Calculated properties

Compound, System, Functional, Remark, Mean H-Si ICOHP for added H bonded to 1 Si [eV], "Mean BO(H–Si) by ICOBI, added H bonded to 1 Si"
"initially bare Si(111), with adatoms and rest atoms (2×2), after adsorbing 5.9 HF per nm²", 1.53 nm² cell, r2SCAN+rVV10, "a rebuilt layer, which a real surface needn't reach; from a provisional projection", -6.04, 0.94